compound	method	result
cubic NaCl(100) with a cubic Fe(100) overlayer	r2SCAN+rVV10	minimum atom–atom distance between film and substrate 3.33 Å; interface dipole 0.851 eV
cubic GaN(100) with a cubic VN(100) overlayer	r2SCAN+rVV10	minimum atom–atom distance between film and substrate 1.69 Å; interface dipole -3.57 eV
Pm-3m RuAl(100) on P63mc AlN(10-10)	r2SCAN+rVV10	minimum atom–atom distance between film and substrate 2.25 Å; interface dipole 0.513 eV
tetragonal HfO₂(001) with a bcc Mo(100) overlayer	r2SCAN+rVV10	minimum atom–atom distance between film and substrate 2.04 Å; interface dipole -0.644 eV
P63/mmc Zr(0001) on P63/mmc BN(0001)	r2SCAN+rVV10	minimum atom–atom distance between film and substrate 2.38 Å; interface dipole 1.34 eV
P63/mmc Ru(0001) on P-3m1 Ba3MgNb2O9(11-20)	r2SCAN+rVV10	minimum atom–atom distance between film and substrate 2.04 Å; interface dipole 1.66 eV
cubic In₂O₃(100) with a monoclinic TiS₃(001) overlayer	r2SCAN+rVV10	minimum atom–atom distance between film and substrate 1.58 Å
cubic BaSnO₃(100) with a cubic RuAl(100) overlayer	r2SCAN+rVV10	minimum atom–atom distance between film and substrate 1.91 Å; interface dipole -0.0843 eV
cubic ZnS(110) with an orthorhombic Ta₃S₂(010) overlayer	r2SCAN+rVV10	minimum atom–atom distance between film and substrate 3.28 Å; interface dipole -0.0549 eV
orthorhombic Ba₅Sb₄(001) with a fcc Al(100) overlayer, fit 2	r2SCAN+rVV10	minimum atom–atom distance between film and substrate 2.67 Å; interface dipole 1.96 eV
cubic Si(100) with an anti-Ruddlesden-Popper Ca₄P₂O(001) overlayer, fit 3	r2SCAN+rVV10	minimum atom–atom distance between film and substrate 2.37 Å; interface dipole -2.18 eV
cubic CaO(100) with a cubic VN(100) overlayer	r2SCAN+rVV10	minimum atom–atom distance between film and substrate 2.31 Å; interface dipole 1.70 eV
Fm-3m HoAs(100) on Pm-3m ScF3(110), fit 2	r2SCAN+rVV10	minimum atom–atom distance between film and substrate 2.12 Å; interface dipole -2.17 eV
cubic ScPtSb(110) with a hexagonal Tm(101̄1) overlayer	r2SCAN+rVV10	minimum atom–atom distance between film and substrate 2.77 Å; interface dipole -0.614 eV
cubic CaS(100) with a fluorite-type PrH₂(111) overlayer	r2SCAN+rVV10	minimum atom–atom distance between film and substrate 2.32 Å; interface dipole 0.679 eV
I4/mmm In(110) on P3121 BiPO4(10-10)	r2SCAN+rVV10	minimum atom–atom distance between film and substrate 2.24 Å
I4/mcm Nb5Si3(100) on Fm-3m BaTe(100)	r2SCAN+rVV10	minimum atom–atom distance between film and substrate 2.90 Å
tetragonal ZnF₂(100) with a hexagonal V₂AlC(101̄0) overlayer	r2SCAN+rVV10	minimum atom–atom distance between film and substrate 1.89 Å; interface dipole -1.02 eV
Fm-3m Ir(111) on P-3m1 PtS2(0001)	r2SCAN+rVV10	minimum atom–atom distance between film and substrate 2.28 Å; interface dipole 0.193 eV
tetragonal CuGaS₂(101) with an orthorhombic Pd₂B(101) overlayer	r2SCAN+rVV10	minimum atom–atom distance between film and substrate 1.94 Å; interface dipole 0.475 eV
Fm-3m Au(100) on P42/mnm MgSb2O6(100)	r2SCAN+rVV10	minimum atom–atom distance between film and substrate 2.17 Å; interface dipole -1.35 eV
wurtzite-derived Mg₂PN₃(100) with a fcc Al(111) overlayer, fit 2	r2SCAN+rVV10	minimum atom–atom distance between film and substrate 2.04 Å; interface dipole 2.70 eV
orthorhombic BiVO₄(010) with an anti-ThCr2Si2-type Gd₂BiO₂(101) overlayer	r2SCAN+rVV10	minimum atom–atom distance between film and substrate 2.27 Å; interface dipole -2.86 eV
I4/mcm TiSb2(101) on Fm-3m CaO(100)	r2SCAN+rVV10	minimum atom–atom distance between film and substrate 1.93 Å; interface dipole 2.51 eV